DFT results

When Se_{S}^{0} in HfTiS2Se2 (P-3m1, #164) (24-atom supercell, referenced to the pure elements) is calculated with PBE+D3(BJ), the E_form is 0.36 eV. When a sheet of CaBiS2F is calculated with r2SCAN, the E_vac − E_CBM is 4.07 eV.